Computed values

crystal  space group  method  adhesion energy per unit area on Mg(0001) calculated with r2SCAN+rVV10 [J/m²]  excess energy per unit area of the interface with magnesium (0001) at the r²SCAN+rVV10 level [J/m²]  r2SCAN+rVV10 wetting ratio with Mg(0001)
Ga8BiAs7  F-43m  r²SCAN+rVV10  0.98  0.61  0.689